Simulation summary

PBEsol predicts that the Co4PtNi3(11-20) surface in R3m (film 6.3 angstroms in thickness) has a DOS near EF (about ±0.2 eV) of 1.263 states/eV per atom, a spin polarization near EF of -67.17 % and a largest local magnetic moment (spin contribution) of 1.941 Bohr magnetons. PBEsol gives the (100) surface of SmPt2Ge2 in P4/nmm (4.3 Å film) a surface formation energy of 1.13 J m⁻². r2SCAN predicts that a neutral Fr interstitial in Fr2ZnSe2 in Ibam (30-atom cell) has a largest atomic shift in the host crystal of 0.882 Å. HSE06 predicts that the MgCu5(100) surface in C2/m (film 11.6 angstroms in thickness) (remark: doubtful: it includes the strain energy of another functional's geometry) has a surface formation energy of 1.52 J m⁻². r2SCAN gives the Pt3Cu4(100) surface in C2/m (film 15.6 angstroms in thickness) a work function of 4.84 eV. r2SCAN gives the neutral Sc_i defect in Sc4BiSb2 in I-42d (28-atom supercell) a largest atomic shift in the host crystal of 0.254 Å. PBEsol gives the ZrAlMoN3(110) surface in I4mm (film 8.6 angstroms in thickness) (remark: doubtful) a DOS near EF (about ±0.2 eV) of 0.317 states/eV per atom. LDA gives a neutral Cr-on-Zr antisite in CrTiZrN3 in I4mm (30-atom cell) a DOS near EF (about ±0.4 eV) of 0.409 states/eV per atom, a spin polarization near EF of -0.55 %, a total spin moment ms of the cell of 14.06 Bohr magnetons and a largest local magnetic moment (spin contribution) of 2.374 Bohr magnetons. r2SCAN predicts that Ti5As2S in Pbam has a unit cell dimension a of 6.897 Å, a cell length b of 10.12 Å and a cell length c of 3.585 Å. r2SCAN predicts that the neutral Sn_Se defect in AgSn2TeSe3 in R-3m (28-atom supercell) has a DOS near EF (about ±0.4 eV) of 0.305 states/eV per atom. r2SCAN predicts that the Y3Pt2AgIn3(10-10) surface in P-62m (film 13.3 angstroms in thickness) has a surface formation energy of 1.41 J m⁻². HSE06 predicts that the neutral Al_Zn defect in Y3Zn2Al3 in Cmcm (48 atoms per supercell, pure elements as reference) (remark: doubtful: it includes the strain energy of another functional's geometry) has a defect formation energy of -0.12 eV.